{"formula": "bare bixbyite In2O3(111) surface", "case": "ligand transfer O* + Hacac → O-H* + acac*, which hands acac to a top In atom (originally bonded to 5 O), 1.78 nm² slab cell", "xc": "r2SCAN+rVV10", "O-In separation at the saddle point (bond formed in the reaction) [Å]": 2.61, "H-O separation at the saddle point (bond formed in the reaction) [Å]": 1.41, "interatomic H-O distance in the activated complex (bond cleaved by the reaction) [Å]": 1.10, "ω_imag at the TS, lower bound on its absolute value [cm^-1]": 557}
{"formula": "In-Ga-Zn oxide (amorphous, 2:2:1 metal atomic ratio)", "case": "Ga atom (bonded to 5 O; to 4 O without the defect; 2.50 Å from the defect) at interstitial H (charge -1; as a hydroxyl; nearest metals Zn at 2.5 Å, Ga at 2.5 Å, In at 2.8 Å, Zn at 2.8 Å and In at 3.0 Å)", "xc": "LAK on r2SCAN geometries", "remark": "such values missed their lab check; a learned potential made the glass; metals trap two of the electrons, and in HSE06 such forms are almost never as stable as charge +1; the sign means little, as η is near 1", "nuclear quadrupole coupling constant C_Q of ⁷¹Ga [MHz]": 11.3}
{"formula": "Cl_O defect in a-In-Ga-Zn-O with a cation ratio of In:Ga:Zn = 4:2:3", "case": "Fermi level at the CB minimum, reservoirs ½Cl2 and ½O2", "xc": "HISS", "remark": "a learned potential made the glass; not checked against measurements", "SD of E_form over sites (charge state +1) [eV]": 0.73}
{"formula": "wurtzite GaN", "sg": "P63mc", "case": "interstitial Ni, charge +2, spin 1, about C3v symmetry, nucleus: Ga with 4 N at 1.94 to 1.99 Å, 3.79 Å from the atom with the most spin, mean of 3 alike", "xc": "DD-PBE0 on HSE06 geometries", "nuclear quadrupole coupling constant (NQCC) of gallium-69 [MHz]": 10.2, "∫(ρ↑ − ρ↓) dV over the atom's Voronoi cell [electrons]": 0.003}
{"formula": "N vacancy near the SiO2/polar-GaN interfaces", "case": "1.3 Å into the GaN from interface 1, the Ga face, (0001), of GaN against SiO2, at a site bonded to 4 Ga, Fermi level at the VBM of GaN, against N2 molecules", "xc": "DFT (r2SCAN)", "remark": "one site in one model; the defect moves or rebonds away from this site; includes a wider rearrangement of the stack; not checked against measurements", "ΔHf (q = 0) [eV]": 2.97, "ΔHf (q = -1) [eV]": 5.44}
{"formula": "Al3Li", "sg": "Pm-3m", "case": "V_Li defect", "xc": "LAK + defect scattering theory", "remark": "not checked against measurements", "residual resistivity increase per at.% of defects, dilute limit [μΩ cm per at.%]": 0.292}
{"formula": "Pd on Pt's site in free-standing monolayer 1T-PtSe2", "xc": "r2SCAN+rVV10", "ground-state charge for electron chemical potential at midgap [e]": 0.00}
{"formula": "alpha-cristobalite SiO2 (101) surface carrying 4.9 × 10¹⁴ single silanols/cm²", "case": "band of the antisymmetric Mo-Cl stretch of Cl bonded to Mo (one mode per cell) at the reacting site before the step O-MoCl4* + H2O → O-MoCl3(OH)* + HCl (earlier: MoCl5 binds at O-H and loses Cl as HCl), 1.6 nm² per periodic cell", "xc": "DFT-PBEsol", "remark": "such values missed their lab check in r2SCAN+rVV10; less sure, as it couples to atoms that were held", "harmonic vibrational frequency [cm^-1]": 434}
{"formula": "w-GaN:Sc with Sc at 33.3% of cation sites, located in every other (0001) cation plane", "case": "Ga32Sc16N48 supercell, cell shape and volume relaxed to zero stress", "xc": "r2SCAN+rVV10", "a-axis lattice constant [Å]": 3.294, "lattice parameter c [Å]": 5.229}
{"formula": "amorphous InGaZnO4", "case": "Ga atom (bonded to 4 O at 1.82 to 1.92 Å), defect-free, melt-quenched sample 5", "xc": "LAK on r2SCAN geometries", "remark": "such values missed their lab check; a learned potential made the glass", "nuclear quadrupole coupling constant C_Q of ⁷¹Ga [MHz]": -19.3}
{"formula": "polar orthorhombic (Pca21) Hf0.5Zr0.5O2 with Gd on 6.25% of the cation sites and compensating vacancies on 1.56% of the O sites", "case": "(001) film at +1% biaxial strain, one quasi-random Hf15Zr15Gd2O63 cell", "xc": "DFT (LDA)", "remark": "not checked against measurements", "a-axis lattice constant [Å]": 5.265, "b [Å]": 5.065, "lattice parameter c [Å]": 5.011}
{"formula": "gas-phase dissociative ionization e⁻ + AuMe(NH3) → Au(NH3) + CH3⁺ + 2 e⁻", "xc": "CCSD(T)//ωB97X-D3(BJ)", "remark": "not checked against measurements", "thermochemical reaction threshold ΔE(0 K) [eV]": 13.19}
{"formula": "isolated neutral Nb–Ta atom pair", "case": "different orbitals for different spins, lowest state found", "xc": "scalar-relativistic r2SCAN", "S² expectation value at an internuclear distance of 0.8 Å": 0.00, "S² expectation value at an internuclear distance of 0.9 Å": 0.00, "S² expectation value at an internuclear distance of 1 Å": 0.00, "S² expectation value at an internuclear distance of 1.1 Å": 0.00, "S² expectation value at an internuclear distance of 1.2 Å": 0.00, "S² expectation value at an internuclear distance of 1.3 Å": 0.00}
{"formula": "FeSi-type RuSi", "sg": "P213", "case": "Br on Si's site, in the growth that favours it most, with chemical potentials relative to the elements of -1.08 eV for Br and -1.32 eV for Si", "xc": "r2SCAN with HSE06 band edges", "remark": "an unsure finite-size correction; not checked against measurements", "formation energy (charge +1, Fermi level at VBM) [eV]": 4.69, "formation energy (charge 0, Fermi level at VBM) [eV]": 5.34, "defect formation energy at mid-gap [eV]": 5.06}
{"formula": "gas-phase reaction YI2 → YI + I", "xc": "PBE0-D3(BJ)", "interatomic distance from yttrium to the iodine atom of the leaving ligand in the reactant [Å]": 2.793, "Σ(Wiberg-Mayer bond orders) to the leaving ligand": 1.06, "inverse compliance constant of the breaking bond [N/m]": 133, "Bader charge of the leaving ligand in the reactant [e]": -0.69, "electronic dissociation energy to unrelaxed fragments [kJ mol⁻¹]": 389}
{"formula": "gas-phase reaction Si(OMe)4 + H2S → Si(OMe)3(SH) + MeOH", "xc": "PBE0-D3(BJ)", "transition-state imaginary wavenumber (magnitude) [cm^-1]": 137, "interatomic distance between sulfur and hydrogen in the transition state, for the bond that breaks [Å]": 1.866, "interatomic distance between silicon and oxygen in the transition state, for the bond that breaks [Å]": 1.796, "transition-state O-H bond length (bond being formed) [Å]": 1.038, "transition-state Si-S bond length (bond being formed) [Å]": 2.621}
{"formula": "a single Pd adatom on Mo(110)", "case": "unreacted with the surface", "xc": "DFT-PBEsol", "remark": "the same calculation in r2SCAN+rVV10 missed its lab check", "binding energy relative to the free atom (positive = bound) [eV]": 4.82}
{"formula": "H-terminated Si(100)-(2×1), one H per surface dimer atom", "case": "reaction Hf(MeCp)2Me2 → Hf(MeCp)2Me* + Me* (opening one of the surface's Si-Si bonds; Hf(MeCp)2Me2 = dimethylbis(methylcyclopentadienyl)hafnium), in-plane cell area 1.18 nm²", "xc": "rev-vdW-DF2//r2SCAN+rVV10", "remark": "not checked against measurements; a structure isn't fully relaxed", "energy of the adsorbed products relative to the separated reactants [eV]": -0.35}
{"formula": "the reaction SiFI3* → SiI3* + F* on Si-terminated PtSi(011) (axes b < a < c)", "xc": "harmonic transition-state theory on RPBE//rev-vdW-DF2", "remark": "a pose with a barely broken bond is lower; the path may rise further; only an estimate, as no saddle converged; further bonds break past the saddle", "log10 of the reverse rate constant in s⁻¹ at 300 °C, per site at unit coverages": -2.9}
{"formula": "HfCp2Me2 adsorbed on bare RuO2(110)", "case": "coverage 0.85 per nm², reacted: split into HfC10H10 (on O and Ru) and C2H6 (unbound), 3 Hf-C bonds opened and 1 C-C bond formed", "xc": "r2SCAN+rVV10", "remark": "this method missed its lab check; the slab's magnetism is unchecked; the slab's magnetism is probably much exaggerated; other products may be lower", "reactive adsorption energy relative to the gas-phase molecule (negative = exothermic) [eV]": -5.58}
{"formula": "Al in the Σ = 5 (210) symmetric tilt boundary of fcc Ir, tilt axis [001]", "case": "number of solute atoms per unit GB area = 1.21 nm⁻²", "xc": "DFT (r2SCAN)", "remark": "this method missed its lab check", "minimum segregation energy over all sites, relative to the most stable bulk Ir site (negative if bound) [eV]": -0.41}
{"formula": "amorphous InGaO_x (In/Ga = 1/1)", "case": "O atom (bonded to 2 In and 1 Ga at 1.91 to 2.12 Å), defect-free, melt-quenched sample 2", "xc": "r2SCAN with semicore states", "remark": "such values missed their lab check; a learned potential made the glass", "¹⁷O quadrupole coupling C_Q (eQV_zz/h) [MHz]": 5.91}
{"formula": "cadmium(II) sulfide", "sg": "P63mc", "case": "P_S at the (0001) I2 stacking fault, defect charge of -1", "xc": "HSE06 on r2SCAN geometries", "remark": "not checked against measurements", "dopant segregation energy at the site closest to the fault plane, taken from the side of the polar fault with the lower dopant energy, negative values meaning segregation is favored [eV]": 0.025, "dopant segregation energy at the most favorable site near the fault, taken from the side of the polar fault with the lower dopant energy, negative values meaning segregation is favored [eV]": -0.004}
{"formula": "P21/c ZrO2 with 6.25% of the cations replaced by Y, charge-balanced by O vacancies at 1.56% site concentration", "case": "film constrained in plane to the (001) net of the polar phase, biaxially strained by +3%, own lowest-energy orientation, alloy modeled by one Zr30Y2O63 SQS", "xc": "DFT (LDA)", "remark": "not checked against measurements", "average low-frequency dielectric constant at constant strain": 19.4, "strain-clamped static permittivity along the film normal, with both the long axis and the twofold axis in the plane of the film": 21.2, "ε∞ (mean)": 5.17, "ε_min^S (static, smallest principal value)": 16.9, "ε2^S (static, ε1^S ≤ ε2^S ≤ ε3^S, principal values)": 20.0, "largest principal low-frequency dielectric constant, clamped (fixed strain)": 21.2}
{"formula": "amorphous Si44N62H26 (a model of SiN:H at 20 at.% H concentration)", "case": "reaction Si-N + H2S → Si-SH + H-N of one molecule with one Si-N bond, transition state for attack at the Si of one SiN4 unit, on a typical 1.75 Å bond whose leaving N is shared by 3 Si at 112° and 124° to it", "xc": "r2SCAN+rVV10", "remark": "the glass is a bond-switching model; other bonds change too; the attacked bond doesn't fully break", "Bader charge on the attacked Si atom [e]": 3.07, "q_Bader(leaving N) [e]": -2.11, "Bader charge of the sulfur from the molecule [e]": -0.45, "Bader charge on the transferred H atom [e]": 0.33}
{"formula": "Ag in place of one Al atom 2.3 Å below the Al-terminated θ-CuAl2(001) surface", "xc": "r2SCAN+rVV10 on rescaled rev-vdW-DF2 geometries", "remark": "the same calculation in rev-vdW-DF2 missed its lab check on pure metals", "reaction energy ΔE for host + Ag(s) → Ag-substituted host + Al(s) [eV]": 0.57, "segregation energy relative to the equivalent site 4.7 Å below the surface (negative if this site is favored) [eV]": 0.05}
{"formula": "gaseous MoF3Cl3⁻", "case": "doublet, anion of: trichlorotrifluoromolybdenum", "xc": "ωB97X-D3(BJ)", "Hirshfeld charge q(Mo) [e]": 0.76, "least positive Hirshfeld partial charge among the fluorine atoms [e]": -0.30, "most positive Hirshfeld charge on a single F atom [e]": -0.24, "charge on each chlorine atom by Hirshfeld partitioning [e]": -0.32, "Hirshfeld spin population on the Mo atom": 0.79, "lowest Hirshfeld spin population on a single F atom": -0.01}
{"formula": "MgF2(110)", "case": "reaction Mg(hfac)* + F* + Hhfac(g) → Mg(hfac)2* + HF(g) at a top Mg atom (originally bonded to 5 F), 1.58 nm² cell", "xc": "r2SCAN+rVV10", "remark": "not checked against measurements; a state may be metastable", "ΔE of ligand uptake [eV]": 0.47}
{"formula": "amorphous HfO2 layer between (001)-oriented TiN electrodes with an additional 5.2 oxygen atoms per square nanometre", "case": "O atom (bonded to 4 Hf at 2.19 to 2.32 Å; 3.4 Å from the defect's centre; 4.9 Å into the amorphous HfO2 from the electrode's outer plane) at N on O's site (2.1 Å into the amorphous HfO2 from the electrode's outer plane) in a stack", "xc": "DFT (r2SCAN)", "remark": "one small model of the interface; the stack has a lower, rebuilt form", "ground-state atoms-in-molecules (AIM) charge on O [e]": -1.38, "on-site electron population difference, core-hole state minus ground state, in bands within ~1 eV of EF": 0.00}
{"formula": "WF6/(2×1)-O/W(110) with half a monolayer of threefold-site O", "case": "non-dissociative adsorption, θ = 0.88 nm⁻²", "xc": "r2SCAN+rVV10", "shortest F-W bond length between adsorbate and surface [Å]": 2.14, "shortest W-O bond length between adsorbate and surface [Å]": 2.02, "largest-magnitude change in W-F bond length on adsorption (signed) [Å]": 0.264}
{"formula": "the gas-phase dissociative ionization e⁻ + GeCl4(py) → GeCl3(py) + Cl⁺ + 2 e⁻", "case": "py: pyridine", "xc": "ωB97M-V//ωB97X-D3(BJ)", "remark": "not checked against measurements", "thermochemical reaction threshold ΔE(0 K) [eV]": 16.30}
{"formula": "La2Ni5B4", "sg": "C2/m", "case": "r2SCAN-optimized geometry with lattice parameters b < c < a", "xc": "r2SCAN + SOC", "ρ0λ from the directionally averaged conductivity in the constant-mean-free-path approximation [×10⁻¹⁶ Ω m²]": 20.5}